DFT results

| formula | space group | system | theory | volume [Å³/atom] |
|---|---|---|---|---|
| Hf3Ir | P63/mmc | at 5 GPa | DFT-PBEsol | 18.4 |
| MoO9W2 | #164 | +1.2% equibiaxial strain in (0001) | MACE-MPA-0 (machine-learned potential) | 14.5 |
| Lu2Fe3Si5 | Ibam | - | PET-OMat-S (machine-learned potential) | 14.3 |
| GeN4SiSn | #6 | ε_[100] = -0.5%, uniaxial | DFT-PBEsol | 12.7 |